We ran r²SCAN on Zr2Ti3Ge4 (space group P21/c) (+1.6% biaxial strain in the (001) plane) and found that its cell volume per atom is 17 Å^3/atom.